Calculated properties

At the PBEsol level, InGaN2 (P3m1) (+1.5% uniaxial strain along [1-100], other dimensions held) shows a strain energy per atom of 2.161 meV per atom and a uniaxial stress (tension positive) of 3.645 GPa.

At the PET-OMat-S (machine-learned potential) level, B1 hafnium(IV) carbide (biaxial ε∥ = -2%, (001) plane) shows a strain energy per atom of 18.29 meV per atom and a mean in-plane stress (negative in compression) of -12.36 GPa.